Calculated properties

1. BiSbSeTe₂ (space group Cm), neutral interstitial H, 30-atom cell, from the pure elements: r2SCAN+D3(BJ) (remark: doubtful: it includes the strain energy of another functional's geometry) defect formation energy 1.29 eV
2. WMoS4 (space group C2/m), sheet, 2 layers: PBE+D3(BJ) cleavage energy 0.56 J/m2
3. Mg4Se3Te (space group Cm): PBEsol (remark: without LO-TO splitting) highest optical phonon frequency at Γ 301 1/cm
4. Ti2SiGe (space group Pmn21), (100) surface, 5.5 Å film: PBEsol specific surface energy 1.92 J/m2